| Compound | Space group | Theory | Remark | Result | expt. |
|---|---|---|---|---|---|
| Ca$_3$NPd | No. 221 | RPA on RPBE's orbitals, for r2SCAN+rVV10's lowest face | - | surface energy γ (RPA) 0.77 J/m^2 | - |
| Tb2CuGe4O12 | P-1 | DFT (r2SCAN) | - | formation energy per atom -2.29 eV/atom | - |
| Ge$_2$LiN$_3$(110) | No. 36 | RPBE | on (110), C nearest to Ge, H to N | RPBE activation energy for CH$_4$ dissociation from the gas phase 1.128 eV; E$_{TS}$ for CH$_4$ dissociation in RPBE 1.13 eV | - |
| CaMg$_3$Te$_{16}$Zn$_{12}$ | No. 119 | HSEsol | - | calculated VBM–CBM gap 2.31 eV | - |
| GaO$_5$SbSr | No. 15 | the study of doping limits (r2SCAN, against HSE06's band edges) | - | n-type pinning energy below the CBM -0.18 eV; p-type Fermi-level pinning energy above the valence-band maximum 1.28 eV | - |
| As$_2$CuGa$_3$Te$_2$ | No. 115 | hybrid DFT (HSE06) | - | calculated min. direct gap 0.86 eV | - |
| In7SbAs8S32 | I-4 | DFT (r2SCAN) | - | electronic part of the relative permittivity at the r²SCAN level 5.54 | - |
| KNa$_3$O$_5$W | No. 12 | DFT (r2SCAN) | - | G 26 GPa; Young's modulus 67 GPa | - |
| BaTiSi3O9 | P-6c2 | DFT (r2SCAN) | - | volumetric mass density 3.66 g/cc; ΔE vs. competing phases -21 meV per atom; cohesion energy 6.51 eV/atom | density = 3.64 g/cm³ (benitoite, measured specific gravity) |
| BSTa$_2$ | No. 194 | DFT (PBEsol) | - | K$_0$ 213 GPa | - |
| Ge$_3$NNd$_5$(10$\bar{1}$1) | No. 193 | DFT (r2SCAN) | - | surface energy per unit area 1.08 J/m^2 | - |
| Cu$_3$KS$_2$(001) | No. 12 | r2SCAN+rVV10 | - | IP 1.59 eV | - |